Simulation summary

the intermediate in the aqueous oxidation of the Si-Ge bond of Si(OH)2F-GeH3 (a cluster model of SiGe) by HO2⁻, 3 further explicit waters, etchant at 1 mol/L, multistep oxidation; at this point: adduct by ωB97M-V/SMD//B3LYP-D4 -> Wiberg bond order (WBO) of the silicon–germanium bond to the leaving group 0.81, intrinsic atomic orbital partial charge on the central silicon atom 1.61 e, net atomic charge of the leaving Ge from IAO population analysis 0.08 e